First-principles data

| compound | symmetry | method | remark | result | expt. |
|---|---|---|---|---|---|
| Co2KS2 | No. 139 | PBE | - | net spin moment 0.38 Bohr magnetons per atom | - |
| AgI | No. 185 | r2SCAN+rVV10 | - | formation enthalpy -0.24 eV/atom | AgI (phase not stated): formation enthalpy -63 kJ/mol |
| Mn2Li10O7 | No. 5 | PBE | - | atomic volume 9.5 Å3/atom | - |
| SrSi2 | No. 59 | r2SCAN | - | net spin moment 0.00 Bohr magnetons per atom | - |
| CrRb2Br4 | No. 123 | r2SCAN+U | - | atomic volume 38.6 Å3/atom | - |
| MnZnGe | P4/nmm | r2SCAN | the magnetic order is undecided | site magnetic moment (max.) 3.35 μB; μ_0M_s 0.00 T; unsigned degree of spin polarisation at E_F 0.0 %; energy change from FM to the most stable non-FM ordering -2 meV per magnetic atom | - |
| NiMn4Li4As4 | No. 8 | r2SCAN | - | atomic volume 16.5 Å3/atom | - |
| Ti2CoS4 | No. 227 | r2SCAN | - | net spin moment 0.14 Bohr magnetons per atom | - |